DFT results

* Y3CuO in Cmcm, neutral O vacancy, 30-atom cell: DFT (PBEsol) electronic density of states near the Fermi level (within about 0.4 eV) 0.837 states/eV per atom
* full-Heusler Co2MnGa, substitutional W impurity at the Mn site, on 1 of 8 sublattice sites: DFT (r2SCAN) electronic density of states near the Fermi level (within about 0.4 eV) 0.615 states/eV per atom, spin polarisation near the Fermi level 20.35 %, total magnetization of the cell 32.67 Bohr magnetons, maximum site-projected spin moment 3.142 Bohr magnetons